Cs2BaThS4 [P2/m] by r²SCAN+rVV10 => bulk modulus 38 GPa
SrAg4Al9 [I4/mcm] by r2SCAN meta-GGA => bulk modulus 78 GPa
Mo6AlGe [Pm-3] by r2SCAN meta-GGA => bulk modulus 244 GPa
Li3HoSb2 [P-3m1] by r2SCAN meta-GGA => bulk modulus 47 GPa
LaNiRhSnP [P4/nmm] by r2SCAN meta-GGA => bulk modulus 132 GPa
Cr3FeRh4 [I4/mmm] by r2SCAN meta-GGA => bulk modulus 192 GPa
Ni6GaGe [Fm-3m] by r2SCAN meta-GGA => bulk modulus 209 GPa
Sr3Ca2Bi3 [P63/mcm] by r²SCAN+rVV10 => bulk modulus 34 GPa
HfZr2O [Pnna] by r2SCAN meta-GGA => bulk modulus 146 GPa
YRuSn2 [Cmcm] by r2SCAN meta-GGA => bulk modulus 108 GPa
ZrRhAl5 [P4/mmm] by r2SCAN meta-GGA => bulk modulus 123 GPa
Mg3ZnV8O16 [C2] by r²SCAN+U => bulk modulus 179 GPa